Simulation summary

With PBEsol on HSE06 geometries, we obtain for an indium antisite on the phosphorus site in zincblende InP in F-43m (charge +2, spin 1, about C3v symmetry, nucleus: P with 4 In at 2.52 to 2.57 Å, 4.3 Å from the atom with the most spin, mean of 6 alike) (remark: the ground state is unsure; the isotropic part lacks core polarization; in a test radical the isotropic part was over 25% off the all-electron value) a ³¹P isotropic hyperfine interaction a_iso of 23.7 MHz and an axial hyperfine parameter b of phosphorus-31 (with A∥ = a + 2b) of 10.4 MHz. Calculations on silicon replacing phosphorus in zincblende GaP in F-43m (charge 0, spin 1/2, about Cs symmetry, nucleus: P with 4 Ga at 2.34 to 2.37 Å, 3.91 Å from the atom with the most spin) with PBEsol on HSE06 geometries (remark: probably depends on the cell's size; sensitive to the k-mesh; the isotropic part lacks core polarization; in a test radical the isotropic part was over 25% off the all-electron value) yield a ³¹P isotropic hyperfine interaction a_iso of 6.09 MHz and an axial hyperfine parameter b of phosphorus-31 (with A∥ = a + 2b) of 9.12 MHz.